Simulation summary

DFT (r2SCAN) gives a (100) surface slab of Tc₂P₃ (about 10 Å thick) a work function φ of 5.17 eV.